Task: estimate the DFT-LDA result for MoZrN2 [P-3m1].
Answer: lowest optical phonon at the zone centre (negative if imaginary) 184.8 cm⁻¹